compound  symmetry  system  method  remark  me* [m0]
LaAlTa2S8 (lanthanum aluminum tantalum sulfide)  #8  -  GGA-PBE  -  0.85
W4S7Te  #8  -0.8% uniaxial strain along [100]  PBE+D3(BJ)  -  0.53
Ga6AlP3As4  R3m  +2% biaxial strain in the (0001) plane  GGA-PBEsol  -  0.16
Na2Li2OSe  #160  -  GGA-PBEsol  -  0.31
barium nickel tungstate  #225  -  GGA-PBEsol  doubtful  0.68
NaLiNb2O6 (sodium lithium niobium oxide)  #146  +3% uniaxial strain along [0001]  GGA-PBE  doubtful: the result may have an error that comes from the set-up or the analysis  1.57
Sr4IBr7  #8  -  TPSS  -  0.35
BN  Fmm2  -3% uniaxial strain along [010], other dimensions held  GFN1-xTB (tight binding)  -  0.93